We ran r2SCAN on an additional lanthanum atom in the amorphous Ga2O3 matrix (total charge +3, sample mean over the set of cells) (remark: a learned potential made the glass) and found that its Bader charge of lanthanum (La) at the saddle point of the diffusion hop is 2.19 e, its saddle-point net spin moment for migration is 0 μB, its La nearest-neighbor distance at the top of the migration barrier is 2.25 Å and its strain energy of the glass at the transition state of migration is 7.48 eV.

When an extra La atom in amorphous InGaZnO4 (charge +3, mean over cells) is calculated with r2SCAN (remark: a learned potential made the glass), the Bader charge of lanthanum (La) at the saddle point of the diffusion hop is 2.11 e, the saddle-point net spin moment for migration is 0 μB, the La nearest-neighbor distance at the top of the migration barrier is 2.20 Å and the strain energy of the glass at the transition state of migration is 6.11 eV.